HSE06 gives O substituting for S (site 2 of 3) in Cu2ZnSiS4 in Pmn21 (1 in 16) a cell length a of 7.316 angstrom, a unit-cell edge length b of 6.478 angstrom, a lattice parameter c of 6.120 angstrom, a mean dopant–neighbour distance over the 4 closest atoms of 2.315 angstrom and a volume change per atom of -1.086 %.